First-principles data

r²SCAN+rVV10 with HSE06 band edges predicts that P63/mmc Mg(0001) on F-43m ZnSe(110) (remark: this method failed a lab check: a barrier's change between two metals on one substrate) has a Schottky barrier to the conduction band of 0.489 eV and a Schottky barrier to the valence band of 1.85 eV. When Mg on ZnSe is measured, the Schottky barrier for electrons is 0.7 eV (300 K, n-type).
r²SCAN+rVV10 with HSE06 band edges gives Fm-3m Ni(111) on R-3m RbNdO2(0001) (remark: this method failed a lab check: a barrier's change between two metals on one substrate; 4f levels left out) a Schottky barrier to the conduction band of 4.07 eV and a Schottky barrier to the valence band of 0.715 eV.
r²SCAN+rVV10 with HSE06 band edges gives the interface between Ru(0001) and Bi2O3(010) a Schottky barrier to the conduction band of 1.18 eV.
r²SCAN+rVV10 with HSE06 band edges predicts that Fm-3m Au(111) on F-43m GaSb(111)A (remark: this method failed a lab check: a barrier's change between two metals on one substrate) has a Schottky barrier to the conduction band of 0.474 eV and a Schottky barrier to the valence band of 0.140 eV. In experiments on Au on GaSb, the Schottky barrier for electrons is 0.6 eV (300 K, vacuum cleaved, photoresponse) and the Schottky barrier for holes is 0.07 eV (p-type).
r²SCAN+rVV10 with HSE06 band edges predicts that C2/m Nb2Se(100) on Pnma LaInO3(001), fit 2 (remark: this method failed a lab check: a barrier's change between two metals on one substrate) has a Schottky barrier to the conduction band of 1.08 eV and a Schottky barrier to the valence band of 3.27 eV.
r²SCAN+rVV10 with HSE06 band edges predicts that Pbcn W2C(101) on Fm-3m HfO2(111) (remark: this method failed a lab check: a barrier's change between two metals on one substrate) has a Schottky barrier to the conduction band of 1.74 eV and a Schottky barrier to the valence band of 3.69 eV.
r²SCAN+rVV10 with HSE06 band edges predicts that P63/mmc Dy(10-10) on I-42d AgInSe2(101) (remark: this method failed a lab check: a barrier's change between two metals on one substrate; 4f levels left out) has a Schottky barrier to the conduction band of 0.0977 eV and a Schottky barrier to the valence band of 0.785 eV.
r²SCAN+rVV10 with HSE06 band edges gives the interface between Mo(110) and baddeleyite-type ZrO2(111) a Schottky barrier to the conduction band of 1.14 eV.